Compound, Space group, Theory, Result
Pa3MgO8(111) slab, Pm-3m, DFT (r2SCAN), surface energy 0.87 J/m²
LiNi3O4, C2/m, r2SCAN+U+rVV10, crystal density 5.87 g/cm³; signed distance to the hull of all other phases (positive above) 10 meV/atom
n = 3 Ruddlesden–Popper Ti3Sr4O10, -, r2SCANh, theoretical smallest direct gap 3.46 eV; crystal density 5.10 g/cm³; signed distance to the hull of all other phases (positive above) -1 meV/atom
LaSr4Ba11O16(100) slab, I4/mmm, DFT (r2SCAN), surface energy 0.40 J/m²